{"formula": "the reaction Ru(acac)2* + O* → Ru(CH3C(O)CHC(CH2)O)(acac)* + OH* on Ru(10-15)", "case": "acac: acetylacetonate", "xc": "r2SCAN+rVV10//rev-vdW-DF2", "remark": "this method puts whole depositions too far uphill", "reaction energy at infinite separation of the adsorbed species [eV]": -0.41}
{"formula": "elementary step SiCl2I* + * → SiClI* + Cl* on C54-TiSi2(111) with Si termination", "xc": "rev-vdW-DF2", "remark": "not checked against measurements", "reaction energy at infinite separation of the adsorbed species [eV]": 0.09}
{"formula": "CH3NC* → CH2NC* + H* on Rh(111)", "xc": "optB88-vdW//rev-vdW-DF2", "remark": "not checked against measurements", "reaction energy at infinite separation of the adsorbed species [eV]": 0.24}
{"formula": "reaction Ni(cyclo[C(CHCH3)CHCHCHCH])* → Ni* + cyclo[C(CHCH3)CHCHCHCH]* on Ni/Si-terminated NiSi(111)", "xc": "optB88-vdW//rev-vdW-DF2", "remark": "this method puts whole depositions too far uphill", "reaction energy at infinite separation of the adsorbed species [eV]": 0.46}
{"formula": "methylated a-SiO2 slab modeling SiOCH, bearing 2.8 Si-CH3 groups and 1.4 OH groups per nm²", "case": "reaction Ru(dmbd)(CO)3 → Ru(dmbd)(CO)2* + CO (Ru(dmbd)(CO)3 = tricarbonyl(2,3-dimethylbutadiene)ruthenium) at a full inhibitor layer of acetic acid (bound by AcOH + OH* → C2H3O2* + H2O; 0.7 per nm²), lateral cell area: 1.45 nm²", "xc": "ωB97M-V//r2SCAN+rVV10", "remark": "not checked against measurements; one patch of a glass that a learned potential made; the slab may have a lower form", "E(adsorbed products) − E(separated reactants) [eV]": 0.64, "reaction energy from the separated reactants to the separated products [eV]": 0.89}
{"formula": "CH3C(CH3)NH* → CH3C(CH3)N* + H* on W(110)", "xc": "r2SCAN+rVV10//rev-vdW-DF2", "remark": "not checked against measurements", "reaction energy at infinite separation of the adsorbed species [eV]": -1.19}
{"formula": "bare TiN(100)", "case": "reaction RuO4 → RuO2* + O* + O* (in which further bonds part too), 1.16 nm² cell", "xc": "optB88-vdW//r2SCAN+rVV10", "remark": "not checked against measurements; a structure isn't fully relaxed; other bonds change too", "E(adsorbed products) − E(separated reactants) [eV]": -6.95}
{"formula": "MoCl4* + Si(CH3)3* → MoCl3* + SiCl(CH3)3* on Mo(110)", "xc": "rev-vdW-DF2", "remark": "this method puts whole depositions too far uphill", "reaction energy at infinite separation of the adsorbed species [eV]": 1.86}
{"formula": "reaction Pt(acac)* + H* → Pt* + Hacac* on Pt(111)", "case": "Hacac: acetylacetone (enol), acac: acetylacetonate", "xc": "rev-vdW-DF2", "remark": "this method puts whole depositions too far uphill", "reaction energy at infinite separation of the adsorbed species [eV]": 0.28}
{"formula": "SiI3CH2CHCH2* dissociation to CH2CHCH2* + SiI3* on CoSi2(111)-Si", "xc": "r2SCAN+rVV10//rev-vdW-DF2", "remark": "not checked against measurements", "reaction energy at infinite separation of the adsorbed species [eV]": -1.05}
{"formula": "Si0.5Ge0.5(001)-(2×1) at the Si in-plane lattice parameter (ε = −2.0%), otherwise clean", "case": "reaction BH2* → BH* + H* (decomposition of an adsorbed fragment; the group's H moves to a surface Si atom that is three or more bonds from its site, and its B atom bonds to a surface Si atom that is two bonds from its site) at the two atoms of one dimer (Si-BH2 and Si-H), 2.36 nm² slab cell", "xc": "rev-vdW-DF2//r2SCAN+rVV10", "remark": "not checked against measurements; a state with two lone dangling bonds may have a lower, spin-polarized form; one random arrangement of the alloy; the surface rearranged as it relaxed", "reaction energy ΔE [eV]": 0.04}
{"formula": "the reaction H2* → 2 H* on Ir(111) precovered with 9.7 O per nm²", "case": "1.03 nm² cell", "xc": "r2SCAN+rVV10//rev-vdW-DF2", "remark": "not checked against measurements; the layer rearranges into a higher form than its reference, and a lower one may exist; the search may have missed a lower arrangement of the layer", "reaction energy at infinite separation of the adsorbed species [eV]": -0.29}